SrPdRhGe2 in I-4m2, tetragonal, fixed CaPdRhGe2 cell; DFT (r2SCAN); resistivity at 300 K: 26.9 μΩ cm
SrCu2Ge in R-3m, on the lattice of SrCu2Sn; DFT (r2SCAN); resistivity at 300 K: 36.9 μΩ cm
TiAl5 in Amm2, orthorhombic; DFT (PBEsol); resistivity at 300 K: 16.9 μΩ cm
IrAl in P3m1, trigonal, fixed NiAl cell; DFT (r2SCAN); resistivity at 300 K: 12.8 μΩ cm
Ta2CB in P-6m2, hexagonal; DFT (PBEsol); resistivity at 300 K: 14.3 μΩ cm
Mo2CoP in Amm2, orthorhombic; DFT (PBEsol); resistivity at 300 K: 52.3 μΩ cm
SrRu2Si2 in I4/mmm, tetragonal; DFT (r2SCAN); resistivity at 300 K: 27.3 μΩ cm
CaPt2Zn3 in P6/mmm, hexagonal; DFT (PBEsol); resistivity at 300 K: 9.2 μΩ cm
ScRhPtSn in I-4m2, tetragonal; DFT (PBEsol); resistivity at 300 K: 33.3 μΩ cm
LaCd2 in Fd-3m, cubic; DFT (PBEsol); resistivity at 300 K: 40.6 μΩ cm
LaZn3Si in P4mm, tetragonal; DFT (PBEsol); resistivity at 300 K: 26.0 μΩ cm
TiW2N3 in Cm, monoclinic; DFT (r2SCAN); resistivity at 300 K: 26.5 μΩ cm
ZnAu in R-3m, rhombohedral, superlattice, 2/2 stacking; DFT (r2SCAN); resistivity at 300 K: 9.3 μΩ cm [lab value: ZnAu (Pm-3m): resistivity = 7.9 μΩ cm (298 K)]
ZrIr2Zn in Fm-3m; DFT (PBEsol); resistivity at 300 K: 12.4 μΩ cm
Cu3Sn in I4/mmm, on the lattice of Cu3Ge; DFT (r2SCAN); resistivity at 300 K: 3.3 μΩ cm [lab value: unstrained Cu3Sn (phase not stated): resistivity = 8.93 μΩ cm (298 K)]
TiW3 in P2/m, monoclinic; DFT (r2SCAN); resistivity at 300 K: 12.9 μΩ cm
WPd3 in I4/mmm, tetragonal; DFT (r2SCAN); resistivity at 300 K: 17.4 μΩ cm
Ti2NiGa in P4/mmm, tetragonal; DFT (PBEsol); resistivity at 300 K: 27.1 μΩ cm
WTi5C4Si2 in P3m1, trigonal; DFT (r2SCAN); resistivity at 300 K: 26.9 μΩ cm
IrSi2 in Cmce, orthorhombic; DFT (r2SCAN); resistivity at 300 K: 16.0 μΩ cm
TaWNb in Amm2, orthorhombic; DFT (r2SCAN); resistivity at 300 K: 11.5 μΩ cm
LaSi2Al2 in I4/mmm, tetragonal, fixed LaGa2Al2 cell; DFT (PBEsol); resistivity at 300 K: 30.5 μΩ cm
ScMg3 in P63/mmc, hexagonal; DFT (PBEsol); resistivity at 300 K: 22.8 μΩ cm
ZrRu4Ga3 in P4/mmm, tetragonal; DFT (PBEsol); resistivity at 300 K: 18.0 μΩ cm